DFT results

## Co1 Ta1 Zn1 (Cmcm, orthorhombic)
r²SCAN results
ε2^inter(0.5 eV): 34
ε2^inter(0.75 eV): 39
ε2^inter(1 eV): 31
ε2^inter(1.25 eV): 28
ε2^inter(1.5 eV): 24
ε2^inter(2 eV): 29